First-principles data

Mg<sub>14</sub>YSn (Amm2, no. 38), silver replacing magnesium (AgMg) (site 4 of 7), 1 in 42 by DFT-r2SCAN => substitution energy -0.3 eV
MoAl<sub>5</sub> (R-3c, no. 167), copper replacing molybdenum (CuMo), 1 in 8 by DFT-r2SCAN => substitution energy 2.5 eV
Nb<sub>5</sub>Si<sub>3</sub> (Fmmm, no. 69), lithium replacing silicon (LiSi) (site 2 of 3), 1 in 12 by r2SCAN+rVV10 (remark: doubtful) => substitution energy 2.7 eV
CdZnTe2 (R3m), Al substituting for Zn, 1 in 7 by PET-OMat-S (machine-learned potential) => substitution energy 0.5 eV
Fe<sub>3</sub>Al<sub>4</sub> (I4/mmm, no. 139), chromium replacing iron (CrFe) (9-fold site), 1 in 15 by DFT-r2SCAN (remark: doubtful: it includes the strain energy of another functional's geometry) => substitution energy -0.4 eV
SrInP (P3m1, no. 156), zinc replacing indium (ZnIn), 1 in 9 by mBEEF (remark: doubtful: it includes the strain energy of another functional's geometry) => substitution energy 0.7 eV
Ti<sub>3</sub>TaAl<sub>8</sub> (Amm2, no. 38), niobium replacing titanium (NbTi) (site 1 of 3), 1 in 9 by DFT-PBEsol => substitution energy 0.3 eV
Mn<sub>2</sub>Ge (P6<sub>3</sub>/mmc, no. 194), antimony replacing germanium (SbGe), 1 in 12 by BEEF-vdW (remark: doubtful: it includes the strain energy of another functional's geometry) => substitution energy 0.9 eV
T′-La<sub>2</sub>CuO<sub>4</sub>, tantalum replacing lanthanum (TaLa), 1 in 10 by BEEF-vdW (remark: doubtful: it includes the strain energy of another functional's geometry) => substitution energy 0.2 eV
V2Ru3Ir3 (P-6m2), Pt substituting for Ir, 1 in 9 by DFT-PBEsol => substitution energy -0.1 eV
CuSn<sub>2</sub>Sb<sub>3</sub> (Cc, no. 9), gallium replacing tin (GaSn) (site 2 of 2), 1 in 12 by DFT-PBEsol => substitution energy -0.3 eV
wurtzite InAs (P6<sub>3</sub>mc, no. 186), copper replacing indium (CuIn), 1 in 18 by optB88-vdW (remark: doubtful: it includes the strain energy of another functional's geometry) => substitution energy 1.5 eV
MoPAs (C2/m), Te substituting for P, 1 in 12 by DFT-HSE06 (remark: doubtful: it includes the strain energy of another functional's geometry) => substitution energy 1.9 eV
Ba<sub>2</sub>Hg (I4/mmm, no. 139), gallium replacing mercury (GaHg), 1 in 9 by PET-MAD-S 1.6 (machine-learned potential) => substitution energy 0.2 eV
Cd4HgZn3Se8 (P3m1), As substituting for Se (site 4 of 8), 1 in 24 by DFT (LDA) (remark: doubtful: it includes the strain energy of another functional's geometry) => substitution energy 1.9 eV
zeta-Cu<sub>10</sub>Sn<sub>3</sub> (P6<sub>3</sub>/m, no. 176), gallium replacing tin (GaSn), 1 in 6 by DFT-PBEsol (remark: doubtful) => substitution energy -0.3 eV
GeSi<sub>12</sub>C<sub>3</sub> (Cm, no. 8), boron replacing carbon (BC) (site 1 of 3), 1 in 6 by DFT-HSE06 (remark: doubtful: it includes the strain energy of another functional's geometry) => substitution energy -1.0 eV
MgCd<sub>2</sub>Zn<sub>3</sub>O<sub>6</sub> (Pm, no. 6), indium replacing cadmium (InCd) (site 1 of 2), 1 in 4 by DFT (LDA) (remark: doubtful: it includes the strain energy of another functional's geometry) => substitution energy -1.0 eV
Hf<sub>3</sub>Zr<sub>2</sub>S<sub>8</sub>Te<sub>2</sub> (P-3m1, no. 164), chlorine replacing sulfur (ClS) (site 1 of 4), 1 in 32 by BEEF-vdW => substitution energy 0.0 eV
TiSn<sub>2</sub>S<sub>2</sub>Se<sub>4</sub> (P-3m1, no. 164), phosphorus replacing selenium (PSe) (next to 3 Ti), 1 in 16 by r2SCAN+rVV10 (remark: doubtful) => substitution energy 1.8 eV
Ba<sub>3</sub>V<sub>2</sub>O<sub>8</sub> (R-3m, no. 166), ruthenium replacing vanadium (Ru<sub>V</sub>), 1 in 8 by DFT-PBEsol => substitution energy 7.4 eV
NiAs-type TiSe (P6<sub>3</sub>/mmc, no. 194), rhenium replacing titanium (ReTi), 1 in 18 by PET-OMAD-S (machine-learned potential) => substitution energy 3.7 eV
Mg<sub>3</sub>In (P6<sub>3</sub>/mmc, no. 194), lead replacing indium (PbIn), 1 in 12 by rVV10 (remark: doubtful: it includes the strain energy of another functional's geometry) => substitution energy 0.2 eV
Sc6Ge2PS3 (P-1), O substituting for S (site 1 of 2), 1 in 9 by DFT (LDA) (remark: doubtful: it includes the strain energy of another functional's geometry) => substitution energy -0.9 eV
Nb<sub>5</sub>Ir<sub>4</sub>Zn (P4/mmm, no. 123), vanadium replacing niobium (site 2 of 3), 1 in 20 by PET-MAD-S 1.6 (machine-learned potential) => substitution energy 0.2 eV
NaCuCdS<sub>2</sub> (P3m1, no. 156), aluminum replacing cadmium (AlCd), 1 in 9 by DFT-PBEsol (remark: doubtful) => substitution energy 0.0 eV
BaMn<sub>2</sub>As<sub>2</sub> (I4/mmm, no. 139), yttrium replacing barium (YBa), 1 in 5 by PET-OMat-S (machine-learned potential) => substitution energy 0.5 eV
V<sub>3</sub>Cu<sub>2</sub> (I4/mmm, no. 139), palladium replacing copper (Pd<sub>Cu</sub>), 1 in 10 by DFT-PBEsol => substitution energy -0.7 eV
TiSi<sub>2</sub> (P3<sub>2</sub>12, no. 153), tin replacing silicon (SnSi), 1 in 18 by DFT-r2SCAN => substitution energy 1.3 eV
Ba2SrCaTe4 (P2/m), Bi substituting for Te (next to 3 Ba, 2 Ca and 1 Sr), 1 in 16 by DFT-HSE06 (remark: doubtful: it includes the strain energy of another functional's geometry) => substitution energy 2.8 eV
BaMg<sub>2</sub>Ag<sub>2</sub>Ga<sub>2</sub> (R-3m, no. 166), zinc replacing gallium (ZnGa), 1 in 8 by DFT-PBEsol => substitution energy 0.4 eV
CuI<sub>2</sub>O<sub>6</sub> (P2<sub>1</sub>, no. 4), fluorine replacing oxygen (FO) (site 3 of 6), 1 in 24 by DFT-r2SCAN => substitution energy -0.6 eV